Calculated properties

## rhombohedral CuMgScTe4Tl2 in #160
DFT-HSE06 results
theoretical lowest direct bandgap: 1.51 eV

## cubic CIr2Ti3Zn in #227
DFT-PBEsol results
compression modulus: 229 GPa

## orthorhombic GeSe in #63
r²SCAN+rVV10 results
modulus of elasticity in shear: 18 GPa
Young's modulus: 46 GPa

## hexagonal Al3Cu2Dy in #191
DFT-r2SCAN results
ρph(300 K) along the best-conducting direction (r2SCAN): 14.43 μΩ cm
ρ_max/ρ_min over crystal directions in r2SCAN: 1.05
phonon-limited electrical resistivity at 77 K from the Ziman formula: 2.53 μΩ cm
r2SCAN relative temperature coefficient of the electron-phonon resistivity, d(ln ρ)/dT, at 300 K: 0.365 % per K
τ_Drude (300 K, r2SCAN): 16.0 fs
r2SCAN plasma frequency: 4.54 eV